Calculated properties

Nb₂O₅ (amorphous), one Kr atom, lowest-energy site in one cell, centered 2.92 Å from the nearest atom of the pristine glass, shortest contact Kr–O 3.17 Å; r2SCAN on r2SCAN+rVV10 geometries (remark: not checked against measurements; a learned potential made the glass; bonds of the glass change); incorporation energy relative to the isolated gas species (negative if bound): 0.01 eV
GaN capped with SiO₂ on its polar surfaces, O vacancy (charge +2; 1.3 Å into the amorphous SiO2 from the interface at the N face (000-1) of GaN; nearest its centre are O at 1.8 Å, Si at 2.1 Å and O at 2.2 Å) in a stack; PBEsol on HSE06 geometries (remark: atoms' shifts narrowly missed their lab check; one small model of the interface; includes a wider rearrangement of the stack); defect-induced Ga 2p core-level binding-energy shift without final-state effects, for an individual atom 3.2 Å from the defect centre: 0.73 eV; defect-induced Ga 2p core-level binding-energy shift without final-state effects, for an individual atom 3.3 Å from the defect centre: 0.90 eV; defect-induced Ga 2p core-level binding-energy shift without final-state effects, for an individual atom 3.4 Å from the defect centre: 1.75 eV; defect-induced O 1s core-level binding-energy shift without final-state effects, for an individual atom 3.6 Å from the defect centre: 0.79 eV; defect-induced Ga 2p core-level binding-energy shift without final-state effects, for an individual atom 3.6 Å from the defect centre: 0.91 eV
neutral Si–O bond hydrolysis in Si(OSiH₃)F₂–OSiH₃ (SiO₂ cluster model) in water, in neat water with 4 additional explicit waters, associative route; LC-ωPBE-D3(BJ)/SMD//B3LYP-D4 (remark: this method missed its lab check); ΔG‡ at 25 °C (maximum rise in G from the reactants or any prior minimum): 50.2 kJ mol⁻¹; log10 of the pseudo-first-order Eyring rate constant per bond in s⁻¹ at 25 °C in pure water: 4.0
isolated Ni adatom at the B-type step (triangular microfacet) on Zr(0001); transition-state theory on PBEsol (remark: the same calculation in r2SCAN+rVV10 missed its lab check on barriers; the adatom is metastable, as it's lower once it enters or rearranges the surface; only a scale, as the barrier is under 3 kT); ledge-diffusion hop rate per path along the step bottom at 100 °C: 1.7e+11 s⁻¹; ledge-diffusion hop rate per path along the step bottom at 250 °C: 3.5e+11 s⁻¹; ledge-diffusion hop rate per path along the step bottom at 400 °C: 5.1e+11 s⁻¹